Computed values

When Cs2TeSeS (No. 9) is calculated with r2SCAN+rVV10, the atomic volume is 37.0 A^3/atom.
When CsNaHfF6 (No. 186) is calculated with r2SCAN+rVV10, the wavenumber of the lowest optical phonon at the Γ point is 30 1/cm and the top of the phonon spectrum at Γ with the LO–TO correction applied is 606 1/cm.
We ran r2SCAN+rVV10 with independent particles and HSE06's gap on RbNbS3 (No. 36) (gap: HSE06, wavelength: 780, thickness: 500) and found that its IPA optical dielectric constant is 7.32.
When TlAuBr4 (C2/c) is calculated with r2SCAN+rVV10, the magnetic moment per atom is 0.00 μB per atom.
We ran r2SCAN+rVV10 on KIO3 (No. 7) and found that its G is 15.1 GPa and its Young's modulus (Y) is 39.1 GPa.
We ran r2SCAN+rVV10 on Cs2PbBi2 (Ibam) and found that its formation energy is -0.36 eV atom⁻¹.
We ran r2SCAN+rVV10 with independent particles and HSE06's gap, where absorption reaches 1 per μm on InGa2Se3 (No. 63) and found that its photon energy at α = 1 × 10⁴ cm⁻¹ is 1.73 eV.
We ran DFT (r2SCAN) on KVMoO6 (Cc) and found that its magnetic moment per atom is 0.00 μB per atom.
We ran a calculation of masses (PBEsol's bands fitted to HSE06's, with spin-orbit coupling) on SiAsH (No. 156) and found that its assured electron DOS mass mde calculated with the HSE06 hybrid functional is 1.05 m₀.
We ran DFT (r2SCAN) on Ba3Cu2(CN2)N2 (No. 115) and found that its magnetic moment per atom is 0.00 μB per atom.
When cubic perovskite CsZnF3 is calculated with DFT (r2SCAN), the atomic volume is 15.0 A^3/atom.
When Ge4H4Se (No. 6) is calculated with optB86b-vdW, the formation energy is 0.10 eV atom⁻¹.
When CdHfF6 (Fm-3m) is calculated with hybrid DFT (HSE06), the calculated lowest direct bandgap is 8.35 eV and the volumetric mass density is 4.43 g/cm3.
We ran DFT (r2SCAN) on Hf2TiCS2 (No. 160) and found that its energy of cohesion is 6.64 eV atom⁻¹ and its Fermi-level density of states is 0.067 per eV per atom.
We ran DFT (PBEsol) on LiCaCd (No. 62) and found that its magnetic moment per atom is 0.00 μB per atom.
We ran r2SCAN+rVV10 on Ba2NF (No. 166) and found that its B0 is 56 GPa.
We ran r2SCAN+rVV10, from the optical spectrum on PtBi2 (No. 225) and found that its Drude plasma energy ħω_p is 5.90 eV.
We ran DFT (PBEsol) on Li12Zn3Al3Sn2 (Imm2) (wavelength: 800, thickness: 10) and found that its difference in %R between polarizations (λ = 800 nm) is 6 points.
When LiGeBr3 (Pna21) is calculated with DFT (r2SCAN), the atomic volume is 32.2 A^3/atom.
When K3(NO2)2I (No. 12) is calculated with DFT (r2SCAN), the volumetric mass density is 2.36 g/cm3 and the energy relative to the most stable decomposition products is 23 meV atom⁻¹.
When SrZn2Ge2O7 (No. 15) is calculated with DFT (r2SCAN), the magnetic moment per atom is 0.00 μB per atom.
When K3H (No. 164) is calculated with r2SCAN+rVV10, the formation energy is -0.10 eV atom⁻¹.
We ran DFT (r2SCAN) on Ba3Pd2Bi2S (No. 166) and found that its volumetric mass density is 6.90 g/cm3, its energy relative to the most stable decomposition products is 10 meV atom⁻¹, its energy of cohesion is 3.97 eV atom⁻¹ and its Fermi-level density of states is 0.52 per eV per atom.
We ran r2SCAN+rVV10 on Cd2SbI (I-42d) and found that its volumetric mass density is 5.30 g/cm3, its energy relative to the most stable decomposition products is 48 meV atom⁻¹ and its energy of cohesion is 1.99 eV atom⁻¹.
We ran DFT (r2SCAN) on HB4O5F3 (No. 4) and found that its magnetic moment per atom is 0.00 μB per atom.
We ran DFT (r2SCAN) on Na2O2 (C2/m) and found that its formation energy is -1.15 eV atom⁻¹. Experiment gives Na2O2 (P-62m) a formation enthalpy of -511.7 kJ/mol (298 K).
We ran PBEsol, Reuss's bound at 300 K on Ba7Sr (Im-3m) and found that its PBEsol Reuss bulk modulus KR at 300 K is 9.1 GPa.
When Ba2HfZrO6 (No. 123) is calculated with DFT (r2SCAN), the static dielectric constant is 45.0.
We ran r2SCAN, for the best-conducting or the mean polarisation on SrHg2 (No. 74) (remark: above a zero of ε1 at 2.23 eV that is too damped to count) and found that its lowest plasmon excitation energy (polarization-averaged or polarized along the best-conducting direction) is 8.74 eV.
When HBO2 (No. 166) is calculated with DFT (r2SCAN), the formation energy is -1.30 eV atom⁻¹. When HBO2 (orthorhombic, Pnma) is measured, the formation enthalpy is -788.76 kJ/mol (298 K).
We ran r2SCAN's bands fitted to HSE06's (with spin-orbit coupling) on Cs3Bi2Br9 perovskite (temperature: 300, bands: hse06, carriers: holes, doping: 19) and found that its E_CBM − E_VBM of the bands used (HSE06+SOC) is 2.23 eV.
When Ba2VN3 (No. 2) is calculated with r2SCAN+rVV10, the formation energy is -1.30 eV atom⁻¹.